formula & system & functional & length of the new W-Si bond in the product [Å] \\
\hline
Si(100)-(2×1), with one H on each dimer atom & reaction Si-H* + WCl5 → Si-WCl4* + HCl (ligand exchange on a hydrogen-ended surface), 1.18 nm² cell & r2SCAN+rVV10 & 2.47 \\